bare Rh(111), surface Rh atom (bonded to 9 Rh, and to Ru of the adsorbate; level with the adsorbate-free surface's top heavy atom) beside the adsorbed product of the step Ru(dmbd)(CO)3 → Ru(dmbd)(CO)2* + CO* (dmbd = 2,3-dimethylbutadiene), coverage 1.01 per nm² by r2SCAN ΔSCF on r2SCAN+rVV10 geometries (remark: its lab check passed, but had no case like this; the product may have lower forms) → Fermi-referenced Rh 3d5/2 XPS binding energy calibrated to a single measured peak 306.92 eV, Rh 3d5/2 chemical shift referenced to the substrate's own Rh 3d5/2 line -0.30 eV, initial-state contribution to the substrate-referenced rhodium 3d5/2 binding-energy shift -0.37 eV, final-state contribution to the Rh 3d5/2 core-level shift relative to the substrate peak 0.07 eV